First-principles data

Compound; Space group; System; Method; Magnetic moment [μB/atom]; expt.
MnCoPtNi; Pmmm; -; GGA-PBEsol; 1.2; -
MnCoP; P-62m; +2.4% biaxial strain in the (0001) plane; GGA-PBE; 1.0; unstrained MnCoP (Pnma): saturation moment per atom = 1 μB (approximate)
orthorhombic NiCoGe2; Pmm2; -; GGA-PBEsol; 0.1; -
monoclinic SnCoNa2O4; C2/m; +2% biaxial strain in the (001) plane; PBEsol+U; 0.4; -
hexagonal SnIn2CuO6; P-6m2; -; revPBE; 0.1; -
CoNi2Pd; I-4m2; -; GGA-PBEsol; 0.8; -
Ca2FeMoSb4; P-4m2; at 6 GPa; r²SCAN; 0.3; -
Ti3Co3Ge2Si; P-62m; -; GGA-PBE; 0.1; -